amorphous InGaZnO4 (cooled at 3 K/ps), O atom (bonded to 2 In and 1 Zn; 3.70 Å from the defect) at an O vacancy (charge 0; the missing O was bonded to 2 In and 1 Ga; nearest metals Ga at 1.6 Å, In at 1.8 Å, In at 2.4 Å, Ga at 3.3 Å and Zn at 3.4 Å) | r²SCAN (remark: not checked against measurements; a learned potential made the glass; with the core hole its sign may differ) | initial-state ΔBE(O 1s) vs. the O mean in the defect-free film: -0.44 eV | initial-state contribution to the O 1s binding energy shift, referenced to the same atom with no defect present: 0.01 eV